Simulation summary

- tetragonal Y4GeSnSe2 (space group No. 119): DFT-HSE06 electronic density of states near the Fermi level (within about 0.4 eV) 0.128 states/eV per atom
- Ti2C (space group I41/amd), Cu substituting for Ti, 1 in 16: DFT-HSE06 electronic density of states near the Fermi level (within about 0.4 eV) 0.435 states/eV per atom